trigonal NaFeS2O8 in P-3m1, #164 was studied in DFT (r2SCAN), where its theoretical E_CBM − E_VBM over the mesh k-points only (may exceed the true E_g, taken as 0 if below 0.1 eV) equals 1.47 eV.

Within DFT (PBE), rhombohedral Y12Cr6In in R-3, #148 is found to have a theoretical E_CBM − E_VBM over the mesh k-points only (may exceed the true E_g, taken as 0 if below 0.1 eV) of 0.00 eV.

Within DFT (PBE), hexagonal HoMn6Sn6 in P6/mmm, #191 (remark: 4f levels left out) is found to have a theoretical E_CBM − E_VBM over the mesh k-points only (may exceed the true E_g, taken as 0 if below 0.1 eV) of 0.00 eV.

Within DFT (r2SCAN), orthorhombic SrFeF4 in Cmc21, #36 is found to have a theoretical E_CBM − E_VBM over the mesh k-points only (may exceed the true E_g, taken as 0 if below 0.1 eV) of 1.26 eV.

monoclinic Fe2Cr3CoO8 in Cm, #8 was studied in DFT (r2SCAN), where its theoretical E_CBM − E_VBM over the mesh k-points only (may exceed the true E_g, taken as 0 if below 0.1 eV) equals 0.00 eV.

rhombohedral Ni3GaSn in R-3m, #166 was studied in DFT (PBE), where its theoretical E_CBM − E_VBM over the mesh k-points only (may exceed the true E_g, taken as 0 if below 0.1 eV) equals 0.00 eV.

monoclinic Cs3Mn2O2F7 in C2/c, #15 was studied in DFT (r2SCAN), where its theoretical E_CBM − E_VBM over the mesh k-points only (may exceed the true E_g, taken as 0 if below 0.1 eV) equals 1.31 eV.

Within PBE+U, LaVSn2O7 in Cmme is found to have a theoretical E_CBM − E_VBM over the mesh k-points only (may exceed the true E_g, taken as 0 if below 0.1 eV) of 0.98 eV.

tetragonal Y4CrCo2Ga16 in P4/mmm, #123 was studied in DFT (PBE), where its theoretical E_CBM − E_VBM over the mesh k-points only (may exceed the true E_g, taken as 0 if below 0.1 eV) equals 0.00 eV.

orthorhombic DyFe6Al6 in Immm, #71 was studied in DFT (PBE) (remark: 4f levels left out), where its theoretical E_CBM − E_VBM over the mesh k-points only (may exceed the true E_g, taken as 0 if below 0.1 eV) equals 0.00 eV.

Within DFT (PBE), orthorhombic Nd2FeNi2Ge5 in Ibam, #72 (remark: 4f levels left out) is found to have a theoretical E_CBM − E_VBM over the mesh k-points only (may exceed the true E_g, taken as 0 if below 0.1 eV) of 0.00 eV.

rhombohedral Li2MnTi3O8 in R-3m, #166 was studied in DFT (r2SCAN), where its theoretical E_CBM − E_VBM over the mesh k-points only (may exceed the true E_g, taken as 0 if below 0.1 eV) equals 0.73 eV.